WMo (R3), neutral W-on-Mo antisite (14-fold site), 32-atom cell; r²SCAN; mean outward relaxation of the nearest neighbours around the defect 0.000 Å; greatest distance moved by any host atom 0.015 Å
CdCo2F6 (P-31m); HISS; largest atomic spin magnetic moment 2.752 μ_B
NbMoSe4 (Pmma); GFN1-xTB (tight binding); density of electronic states g(E) within roughly 0.4 eV on either side of the Fermi level 0.627 states/eV per atom
TlCuBiCl6 (C2), (100) surface, 10.4 Å film; LDA; net magnetization 0.11 Bohr magnetons per atom